ωB97M-V//ωB97X-D3(BJ) gives gaseous Ir(OMe)3 (name: trimethoxoiridium) a Ir 5d share of the orbital emptied by vertical ionization of 68 %, a Ir 6s share of the orbital emptied by vertical ionization of 23 %, a O 2p share of the orbital emptied by vertical ionization of 5 % and a root-mean-square radius of the orbital emptied by vertical ionization of 1.4 Å.
ωB97M-V//ωB97X-D3(BJ) gives gaseous Ir(SiH3) (name: (silyl)iridium) a Ir 5d share of the orbital emptied by vertical ionization of 97 % and a root-mean-square radius of the orbital emptied by vertical ionization of 1.2 Å.
ωB97M-V//ωB97X-D3(BJ) gives gaseous IrF2Cl (name: chlorodifluoroiridium) a Ir 5d share of the orbital emptied by vertical ionization of 62 %, a Cl 3p share of the orbital emptied by vertical ionization of 36 % and a root-mean-square radius of the orbital emptied by vertical ionization of 1.5 Å.
ωB97M-V//ωB97X-D3(BJ) gives gaseous Ir(SiH3)(CO)3 (name: tricarbonyl(silyl)iridium) a Ir 5d share of the orbital emptied by vertical ionization of 80 %, a Ir 6s share of the orbital emptied by vertical ionization of 16 % and a root-mean-square radius of the orbital emptied by vertical ionization of 1.2 Å.
ωB97M-V//ωB97X-D3(BJ) gives gaseous Ir(thd) (name: (2,2,6,6-tetramethyl-3,5-heptanedionato)iridium) a Ir 5d share of the orbital emptied by vertical ionization of 74 %, a Ir 6s share of the orbital emptied by vertical ionization of 23 % and a root-mean-square radius of the orbital emptied by vertical ionization of 1.3 Å.
ωB97M-V//ωB97X-D3(BJ) predicts that gaseous IrHF (name: fluorohydridoiridium) (remark: a ground state's spin is unsure) has a Ir 5d share of the orbital emptied by vertical ionization of 88 %, a F 2p share of the orbital emptied by vertical ionization of 11 % and a root-mean-square radius of the orbital emptied by vertical ionization of 1.1 Å.
ωB97M-V//ωB97X-D3(BJ) gives gaseous IrI3 (name: iridium triiodide) (remark: a ground state's spin is unsure) a Ir 5d share of the orbital emptied by vertical ionization of 52 %, a I 5p share of the orbital emptied by vertical ionization of 48 % and a root-mean-square radius of the orbital emptied by vertical ionization of 2.1 Å.